Task: estimate the LAK result for N_int in a W/o-Hf0.5Zr0.5O2/W capacitor with (001)-oriented electrodes (1.5 Å from the terminating plane of the electrode at interface 1, density per area 7.5×10¹³ cm⁻²) (remark: one site in one model; another form of the defect shifts it differently; only its sign was checked against measurements).
Answer: shift of the electron barrier (positive if the effective work function rises) -0.10 eV

Task: estimate the CCSD(T)//ωB97X-D3(BJ) result for the gas-phase dissociative ionization e⁻ + AlMe2(NH3) → AlMe(NH3) + CH3⁺ + 2 e⁻ (remark: not checked against measurements).
Answer: thermochemical threshold energy at 0 K 12.08 eV

Q: What does TASK give for a near-interface V_O at the 4H-SiC(0001)/Al2O3 interface (interface 1 between 4H-SiC (Si face, (0001)) and amorphous Al2O3, 5.9 Å into the Al2O3, 3 Al nearest neighbours) (remark: one site in one model; a metastable level in HSE06; includes a wider rearrangement of the stack; not converged with the cell's size; a lower structure may be missing; the same calculation in HSE06 missed its lab check)?
A: The transition level above valence band of 4H-SiC (+2/+1) is 2.40 eV.

Task: estimate the r²SCAN molecular dynamics result for one impact of a neutral 25 eV H atom on MoS2 (monolayer) (incident along the normal, aimed at a point 0.1 Å from the highest Mo atom, on a line that passes 1.77 Å from S at the top and 1.80 Å from S at the top, slab at 0 K, depths below the host's highest atom, negative above it) (remark: one trajectory, not a mean).
Answer: kinetic energy of the slab (at 0.1 fs) 0.00 eV, kinetic energy of the slab (at 1 fs) 0.00 eV, kinetic energy of the slab (at 2 fs) 0.00 eV, kinetic energy of the slab (at 2.9 fs) 0.00 eV, kinetic energy of the slab (at 3.8 fs) 0.00 eV and kinetic energy of the slab (at 5 fs) 0.17 eV

Q: What does harmonic transition-state theory on optB88-vdW//rev-vdW-DF2 give for the elementary step HN(CH3)2* + * → CH3NHCH2* + H* on Ru(10-11) (remark: the same calculation in rev-vdW-DF2 missed its lab check on barriers)?
A: The log10 of the forward rate constant in s⁻¹ (200 °C) is 7.0, the log10 of the forward rate constant in s⁻¹ (300 °C) is 8.0, the log10 of the forward rate constant in s⁻¹ (400 °C) is 8.6, the log10 of the backward rate constant in s⁻¹ (300 °C, per site at unit coverages) is 4.8 and the log10 of the reaction probability per collision from the gas (300 °C) is 0.0.

Task: estimate the optB88-vdW//r²SCAN+rVV10 result for aniline adsorbed on clean Ir(111) (1.02 nm² supercell) (remark: not checked against measurements).
Answer: molecular adsorption energy (negative if bound) -2.13 eV

Task: estimate the optB88-vdW//rev-vdW-DF2 result for the ligand dissociation step CpAl(N(CH3)2) → Al(N(CH3)2) + Cp on CoAl(110) (Al/Co-terminated, all species adsorbed) (remark: this method puts whole depositions too far uphill).
Answer: reaction energy (each species adsorbed separately) 0.05 eV

Task: estimate the PBEsol result for rutile TiO2 (epitaxial (101) film fully strained on IrO2, P21/c phase) (remark: not checked against measurements).
Answer: strain energy relative to the stress-free cell 10.7 meV per formula unit, mean in-plane stress (positive if tensile) -3.5 GPa, strain imposed on the film's plane through the basal lattice constant (positive if tensile) -2.63 % and strain imposed on the film's plane through lattice constant c (positive if tensile) 7.32 %

Task: estimate the r²SCAN+rVV10 on rescaled rev-vdW-DF2 geometries result for Si-terminated MnP-type RhSi(011) with Sn substituted for one Rh atom 0.8 Å below the surface (axis convention b < a < c, Sn relaxes away from the substitutional site) (remark: the same calculation in rev-vdW-DF2 missed its lab check on pure metals).
Answer: substitution energy (Sn taken from solid α-Sn, Rh returned to solid Rh) 1.52 eV

Task: estimate the LDA result for Pca2₁ Hf0.5Zr0.5O2 with 12.5% Y on cation sites, compensated by vacancies on 3.12% of O sites ((001) film with εxx = εyy = 0% in the film plane, one quasirandom Hf14Zr14Y4O62 supercell, monodomain, index 1 for the long axis, index 3 for the polarization direction relative to fluorite) (remark: not checked against measurements).
Answer: piezoelectric constant e33 -0.86 C/m², piezoelectric constant e31 0.37 C/m², piezoelectric constant e32 -1.02 C/m², piezoelectric constant e15 0.26 C/m² and piezoelectric constant e24 0.85 C/m²

Q: What does scalar-relativistic CCSD(T) give for the Co–Ir pair (neutral atoms, isolated) (lowest-lying state found, central collision (b = 0), energy in the centre-of-mass frame) (remark: not checked against measurements; lacks spin-orbit coupling, which matters here)?
A: The distance of closest approach (at 30 eV) is 1.299 Å and the distance of closest approach (at 100 eV) is 1.067 Å.

Q: What does harmonic transition-state theory on RPBE//rev-vdW-DF2 give for the reaction CH2OH* → CHOH* + H* on Si-terminated C49-TiSi2(021) (axes a < c < b)?
A: The log10 of the forward rate constant in s⁻¹ (200 °C) is 1.8, the log10 of the forward rate constant in s⁻¹ (300 °C) is 3.7, the log10 of the forward rate constant in s⁻¹ (400 °C) is 5.1 and the log10 of the backward rate constant in s⁻¹ (300 °C, per site at unit coverages) is 9.4.

Task: estimate the HSE06 on r²SCAN geometries result for an O atom (bonded to 1 In, 1 Ga and 1 Zn; 2.71 Å from the defect) at interstitial H (charge +1; as a hydroxyl; nearest metals Zn at 2.5 Å, In at 2.5 Å, Zn at 2.8 Å, In at 2.8 Å and Zn at 2.8 Å) in amorphous oxide with a metal composition of In:Ga:Zn = 1:3:6 (remark: such values missed their lab check; a learned potential made the glass).
Answer: quadrupole coupling C_Q of ¹⁷O 4.59 MHz

Task: estimate the TASK on r²SCAN+rVV10 geometries result for a shorted capacitor of wurtzite Al0.67Sc0.33N (0001) between Pt(111) electrodes (8 cation planes thick, ordered alloy with zigzag chains of the rarer cation, fcc Pt strained to fit the film, abrupt single-domain model, with 2/3 N added for each outermost cation at its top interface, polarized toward the top interface) (remark: not checked against measurements).
Answer: shift of the top interface's electron barrier from the stoichiometric interface's 0.00 eV

Q: What does HSE06 on r²SCAN+rVV10 geometries give for Al-substituted m-phase Hf0.5Zr0.5O2 (P21/c) with an Al cation fraction of 6.25% and a compensating O-vacancy fraction of 1.56% (epitaxial constraint: polar phase (001), biaxial strain 0%, orientation of lowest energy for this phase, 1 SQS, Hf15Zr15Al2O63) (remark: not checked against measurements)?
A: The highest filled level relative to the polar Pca21 film's (aligned at the anions) is -0.02 eV and the lowest empty level relative to the polar Pca21 film's (aligned at the anions) is 0.19 eV.

Task: estimate the rev-vdW-DF2 result for a cluster of 5 W atoms on the clean β-Si3N4(0001) surface (most stable cluster geometry obtained, surface reaction not included) (remark: the same calculation in r2SCAN+rVV10 missed its lab check; rests on an intact structure that is metastable against reacting with the surface; the surface is metastable, as it has a lower form; the flat form isn't level).
Answer: energy to split into adsorbed clusters of 3 and 2 atoms -0.98 eV

Task: estimate the ωB97M-V//ωB97X-D3(BJ) result for gaseous IrF3(OH)⁺ (cation of: trifluoro(hydroxo)iridium) (remark: a ground state's spin is unsure).
Answer: ground-state spin multiplicity 1

Q: What does r2SCAN give for H on As's site in CuAu-ordered GaAlAs2 [P-4m2] (an ordered alloy)?
A: The distance from the H atom to its nearest neighbour, Al (charge 0) is 1.83 Å, the displacement of the H atom from the lattice site (charge 0) is 1.33 Å, the distance from the H atom to its nearest neighbour, Al (charge -2) is 1.62 Å and the displacement of the H atom from the lattice site (charge -2) is 1.28 Å.

Q: What does TASK on r²SCAN+rVV10 geometries give for a SrRuO3/t-BaTiO3 (P4mm)/SrRuO3 (001) junction with RuO2-terminated electrodes at zero bias (short circuit) (17 cation planes thick, ending in BaO, cubic perovskite SrRuO3 strained to fit the film, abrupt single-domain model, with Pb in place of all the outermost cations at its top interface, polarized toward the top interface) (remark: not checked against measurements; sensitive to spin)?
A: The out-of-plane electric field in the film (negative if it opposes the polarization) is -2.5 MV/cm.

Q: What does rev-vdW-DF2//r²SCAN+rVV10 give for AlCl3/InAs(110), clean surface (not dissociated, surface concentration 0.64E14 cm-2) (remark: the same calculation in r2SCAN+rVV10 missed its lab check)?
A: The adsorption energy (against half a free Al2Cl6 molecule) is -1.23 eV.

Q: What does PBE0-D3(BJ) on r²SCAN+rVV10 geometries give for the reaction Si-N + HF → Si-F + H-N of one molecule with one Si-N bond in Si4O5N2 glass (attack at Si bearing 2 O and 2 N, one 1.73 Å bond chosen as representative, leaving N attached to 3 Si with its other bonds 131° and 131° from it) (remark: the same calculation in r2SCAN+rVV10 missed its lab check on reaction energies; a learned potential made the glass; the attacked bond doesn't fully break)?
A: The reaction energy (from the free gas and the empty glass, negative if favourable) is -0.18 eV.

Task: estimate the r²SCAN+rVV10 result for the reaction Si-CH3 + H2 → Si-H + CH4 of one molecule with one Si-CH3 bond in organosilica glass (SiCOH) with Si:CH3 = 3:1 (model composition Si30C10O55H30) (at the TS, single site selected for low ETS, initial d(Si–C) = 1.84 Å, attacked Si bonded to 3 O + 1 C, leaving C to 3 H + 1 Si at θ = 109°, 110°, 115° from this bond) (remark: the glass is a bond-switching model; other bonds change too).
Answer: imaginary wavenumber with the rest of the glass held still 1261 cm-1, distance from the attacked Si to the leaving C 2.14 Å, distance from the attacked Si to the molecule's attacking H 1.68 Å, distance from the molecule's attacking H to the transferred H 1.12 Å and distance from the leaving C to the transferred H 1.36 Å

Q: What does LAK on r²SCAN geometries give for P63mc 4H-SiC with 2.78% Ga occupancy of the Si sublattice (1.3×10²¹ cm⁻³) (periodic neutral impurity centers of 3m symmetry, hexagonal site with a first shell of 4 C, pristine r2SCAN lattice vectors, non-SOC calculation) (remark: not checked against measurements; another form is close in energy, and other methods may prefer it)?
A: The Fermi level below the valence band edge (undoped host with as many holes in rigid bands) is 0.200 eV and the density of states at the Fermi level (undoped host with as many holes in rigid bands) is 1e+22 per eV per cm³.

Q: What does RPBE//rev-vdW-DF2 give for the reaction 4 CuAl2(s) + [CuI]3(g) → AlI3(s) + 7 CuAl(s) (remark: this method missed its lab check, putting depositions too far uphill)?
A: The electronic reaction energy is -2.66 eV, the reaction free energy with each gas at 1 bar (200 °C) is -1.52 eV, the reaction free energy with each gas at 1 bar (300 °C) is -1.29 eV and the reaction free energy with each gas at 1 bar (400 °C) is -1.07 eV.